Computed values

| Compound | Symmetry | System | Theory | Remark | Result |
|---|---|---|---|---|---|
| tetragonal intermetallic YTiAl | P4/nmm | - | DFT-r2SCAN | - | atomic volume 22.8 Å³ per atom |
| tetragonal intermetallic MgSc2Zr | P4/mmm | - | DFT (LDA) | - | formation enthalpy -0.05 eV per atom |
| tetragonal calcium lanthanum silver fluoride Ca2LaAgF8 | I4/mmm | - | PET-MAD-S 1.6 (machine-learned potential) | - | isotropic shear modulus μ (Hill approximation) 36.18 GPa; Hill-averaged Young's modulus 94.04 GPa; c11 128.4 GPa; c12 44.15 GPa; c13 52.28 GPa; c33 153.1 GPa |
| D022 TaAl3 | - | biaxial ε∥ = -1%, (100) plane | DFT-PBEsol | without LO-TO splitting | highest-frequency Γ mode without LO–TO splitting 366 cm⁻¹ |